compound & system & functional & remark & thermochemical threshold energy at 0 K [eV] \\
\hline
gas-phase dissociative electron attachment e⁻ + Cu(acac)(N2) → Cu(N2) + acac⁻ & acac: acetylacetonato & PBE0-D3(BJ)//ωB97X-D3(BJ) & not checked against measurements; a ligand is only loosely held, with no true bond & 1.36 \\
polar dissociation of an isolated RuFCl2 molecule to RuCl2⁺ and F⁻ by electron impact & - & CCSD(T)//ωB97X-D3(BJ) & not checked against measurements & 9.70 \\